{"compound": "m-ZrO2", "system": "Al–La complex (Al_Zr–La_Zr), charge -1, spin 1/2, about C1 symmetry, nucleus: O with 1 Al at 1.88 Å, 1 O at 2.12 Å, 1 Zr at 2.15 Å and 1 La at 2.50 Å, with the most spin", "method": "HSE06 hybrid DFT", "remark": "this charge is never the stable one", "¹⁷O HFC principal value Aii (lowest in magnitude) [MHz]": 12.0, "¹⁷O principal hyperfine coupling constant (middle by magnitude) [MHz]": 12.9, "largest-magnitude principal value of the ¹⁷O hyperfine tensor [MHz]": -229, "core spin-polarisation contribution to A_iso(¹⁷O) [MHz]": 69.3}
{"compound": "alpha-Al2O3", "space_group": "R-3c", "system": "Ca–Cu complex (Ca_Al–Cu_i), charge -1, spin 1/2, about C3 symmetry, nucleus: O with 4 Al at 1.83 to 2.02 Å, 4.82 Å from the atom with the most spin, mean of 3 alike", "method": "HSE06 hybrid DFT", "remark": "this charge is never the stable one", "¹⁷O HFC principal value Aii (lowest in magnitude) [MHz]": -5.42, "¹⁷O principal hyperfine coupling constant (middle by magnitude) [MHz]": -5.48, "largest-magnitude principal value of the ¹⁷O hyperfine tensor [MHz]": -6.34, "core spin-polarisation contribution to A_iso(¹⁷O) [MHz]": 0.01}
{"compound": "m-HfO2", "system": "S–Sn complex (S_O–Sn_Hf), charge -1, spin 1/2, on the O site with 3 Hf at a mean 2.08 Å, about C1 symmetry, nucleus: O with 3 Hf at 2.07 to 2.12 Å, 5.01 Å from the atom with the most spin", "method": "HSE06 hybrid DFT", "remark": "this charge is never the stable one", "¹⁷O HFC principal value Aii (lowest in magnitude) [MHz]": -7.89, "¹⁷O principal hyperfine coupling constant (middle by magnitude) [MHz]": -7.98, "largest-magnitude principal value of the ¹⁷O hyperfine tensor [MHz]": -18.4, "core spin-polarisation contribution to A_iso(¹⁷O) [MHz]": 2.70}
{"compound": "HfZrO4", "space_group": "Pc", "system": "F–Ti complex (F_O–Ti_Hf), polar orthorhombic phase, Hf and Zr in alternate (001) planes, charge +2, spin 1/2, on the O site with 1 Hf and 2 Zr at a mean 2.11 Å, about C1 symmetry, nucleus: O with 2 Hf at 2.06 to 2.11 Å and 1 Zr at 2.19 Å, 2.78 Å from the atom with the most spin", "method": "HSE06 hybrid DFT", "¹⁷O HFC principal value Aii (lowest in magnitude) [MHz]": 0.02, "¹⁷O principal hyperfine coupling constant (middle by magnitude) [MHz]": 0.18, "largest-magnitude principal value of the ¹⁷O hyperfine tensor [MHz]": -13.6, "core spin-polarisation contribution to A_iso(¹⁷O) [MHz]": 3.74}